Compound	System	Theory	Remark	Result
isolated Ca⁰–Cs⁰ atom pair	lowest electronic state found, head-on collision, by centre-of-mass energy	scalar-relativistic LDA	not checked against measurements	closest-approach distance at 1000 eV 0.609 Å; closest-approach distance at 3000 eV 0.4198 Å
isolated Zr⁰–Ta⁰ atom pair	lowest electronic state found, head-on collision, by centre-of-mass energy	scalar-relativistic CCSD(T)	not checked against measurements	closest-approach distance at 300 eV 0.935 Å; closest-approach distance at 1000 eV 0.699 Å; closest-approach distance at 3000 eV 0.516 Å
isolated Mn⁰–Cu⁰ atom pair	lowest electronic state found, head-on collision, by centre-of-mass energy	scalar-relativistic ωB97M-V	not checked against measurements	closest-approach distance at 1 eV 1.844 Å; closest-approach distance at 3 eV 1.691 Å; closest-approach distance at 10 eV 1.456 Å; closest-approach distance at 30 eV 1.210 Å; closest-approach distance at 100 eV 0.945 Å; closest-approach distance at 300 eV 0.724 Å
an isolated pair of neutral Li atoms	lowest electronic state found, head-on collision, by centre-of-mass energy	scalar-relativistic MP2	not checked against measurements	closest-approach distance at 1 eV 1.675 Å; closest-approach distance at 30 eV 0.595 Å; closest-approach distance at 100 eV 0.3668 Å; closest-approach distance at 300 eV 0.1965 Å; closest-approach distance at 1000 eV 0.0860 Å
neutral In atom interacting with a second neutral In atom in vacuum	lowest electronic state found, head-on collision, by centre-of-mass energy	scalar-relativistic PBE0	not checked against measurements	closest-approach distance at 1000 eV 0.721 Å; closest-approach distance at 3000 eV 0.521 Å
isolated Cl⁰–Ba⁰ atom pair	lowest electronic state found, head-on collision, by centre-of-mass energy	scalar-relativistic PBE0	not checked against measurements	closest-approach distance at 1000 eV 0.592 Å; closest-approach distance at 3000 eV 0.4014 Å
isolated Cl⁰–Hf⁰ atom pair	lowest electronic state found, head-on collision, by centre-of-mass energy	scalar-relativistic LDA	not checked against measurements; lacks spin-orbit coupling, which matters here	closest-approach distance at 1 eV 1.676 Å; closest-approach distance at 3 eV 1.627 Å; closest-approach distance at 10 eV 1.503 Å; closest-approach distance at 30 eV 1.314 Å; closest-approach distance at 100 eV 1.051 Å
isolated Zn⁰–Nb⁰ atom pair	lowest electronic state found, head-on collision, by centre-of-mass energy	scalar-relativistic Hartree-Fock	not checked against measurements	closest-approach distance at 1 eV 2.330 Å; closest-approach distance at 3 eV 2.032 Å; closest-approach distance at 10 eV 1.683 Å; closest-approach distance at 30 eV 1.373 Å; closest-approach distance at 100 eV 1.067 Å; closest-approach distance at 300 eV 0.823 Å
isolated H⁰–Sn⁰ atom pair	lowest electronic state found, head-on collision, by centre-of-mass energy	scalar-relativistic MP2	not checked against measurements	closest-approach distance at 1000 eV 0.2016 Å; closest-approach distance at 3000 eV 0.1079 Å
isolated C⁰–Ar⁰ atom pair	lowest electronic state found, head-on collision, by centre-of-mass energy	scalar-relativistic Hartree-Fock	not checked against measurements	closest-approach distance at 1 eV 2.008 Å; closest-approach distance at 3 eV 1.605 Å; closest-approach distance at 10 eV 1.238 Å; closest-approach distance at 30 eV 0.990 Å; closest-approach distance at 100 eV 0.747 Å; closest-approach distance at 300 eV 0.513 Å
isolated K⁰–Sr⁰ atom pair	lowest electronic state found, head-on collision, by centre-of-mass energy	scalar-relativistic Hartree-Fock	not checked against measurements	closest-approach distance at 1000 eV 0.551 Å; closest-approach distance at 3000 eV 0.3772 Å
an isolated pair of neutral S and Ni atoms	lowest electronic state found, head-on collision, by centre-of-mass energy	scalar-relativistic Hartree-Fock	not checked against measurements	closest-approach distance at 1 eV 1.793 Å; closest-approach distance at 3 eV 1.644 Å; closest-approach distance at 10 eV 1.412 Å; closest-approach distance at 30 eV 1.155 Å; closest-approach distance at 100 eV 0.886 Å; closest-approach distance at 300 eV 0.687 Å
isolated Re⁰–Pt⁰ atom pair	lowest electronic state found, head-on collision, by centre-of-mass energy	scalar-relativistic r²SCAN	not checked against measurements; lacks spin-orbit coupling, which matters here	closest-approach distance at 1 eV 1.823 Å; closest-approach distance at 3 eV 1.766 Å; closest-approach distance at 10 eV 1.638 Å; closest-approach distance at 30 eV 1.458 Å; closest-approach distance at 100 eV 1.225 Å; closest-approach distance at 300 eV 1.002 Å
isolated Ga⁰–Ge⁰ atom pair	lowest electronic state found, head-on collision, by centre-of-mass energy	scalar-relativistic r²SCAN	not checked against measurements	closest-approach distance at 1 eV 1.788 Å; closest-approach distance at 3 eV 1.681 Å; closest-approach distance at 10 eV 1.485 Å; closest-approach distance at 30 eV 1.258 Å; closest-approach distance at 100 eV 1.004 Å; closest-approach distance at 300 eV 0.797 Å
an isolated pair of neutral Mn and W atoms	lowest electronic state found, head-on collision, by centre-of-mass energy	scalar-relativistic CCSD(T)	not checked against measurements	closest-approach distance at 300 eV 0.837 Å; closest-approach distance at 1000 eV 0.634 Å; closest-approach distance at 3000 eV 0.4584 Å
isolated V⁰–Xe⁰ atom pair	lowest electronic state found, head-on collision, by centre-of-mass energy	scalar-relativistic PBE0	not checked against measurements	closest-approach distance at 1000 eV 0.616 Å; closest-approach distance at 3000 eV 0.4353 Å
isolated Be⁰–I⁰ atom pair	lowest electronic state found, head-on collision, by centre-of-mass energy	scalar-relativistic CCSD(T)	not checked against measurements	closest-approach distance at 1000 eV 0.3783 Å; closest-approach distance at 3000 eV 0.2352 Å
isolated Cu⁰–Nb⁰ atom pair	lowest electronic state found, head-on collision, by centre-of-mass energy	scalar-relativistic PBE0	not checked against measurements	closest-approach distance at 1000 eV 0.604 Å; closest-approach distance at 3000 eV 0.4255 Å
isolated Br⁰–Bi⁰ atom pair	lowest electronic state found, head-on collision, by centre-of-mass energy	scalar-relativistic Hartree-Fock	not checked against measurements	closest-approach distance at 300 eV 0.974 Å; closest-approach distance at 1000 eV 0.721 Å; closest-approach distance at 3000 eV 0.523 Å
isolated H⁰–Ne⁰ atom pair	lowest electronic state found, head-on collision, by centre-of-mass energy	scalar-relativistic CCSD(T)	not checked against measurements	closest-approach distance at 1000 eV 0.0887 Å
isolated K⁰–Xe⁰ atom pair	lowest electronic state found, head-on collision, by centre-of-mass energy	scalar-relativistic ωB97M-V	not checked against measurements	closest-approach distance at 1000 eV 0.607 Å; closest-approach distance at 3000 eV 0.413 Å
isolated Mn⁰–Tc⁰ atom pair	lowest electronic state found, head-on collision, by centre-of-mass energy	scalar-relativistic PBE0	not checked against measurements	closest-approach distance at 1000 eV 0.596 Å; closest-approach distance at 3000 eV 0.4145 Å
isolated C⁰–Br⁰ atom pair	lowest electronic state found, head-on collision, by centre-of-mass energy	scalar-relativistic LDA	not checked against measurements	closest-approach distance at 1 eV 1.336 Å; closest-approach distance at 3 eV 1.290 Å; closest-approach distance at 10 eV 1.182 Å; closest-approach distance at 30 eV 1.025 Å; closest-approach distance at 100 eV 0.802 Å; closest-approach distance at 300 eV 0.576 Å
isolated Cu⁰–Xe⁰ atom pair	lowest electronic state found, head-on collision, by centre-of-mass energy	scalar-relativistic PBE0	not checked against measurements	closest-approach distance at 1000 eV 0.640 Å; closest-approach distance at 3000 eV 0.4579 Å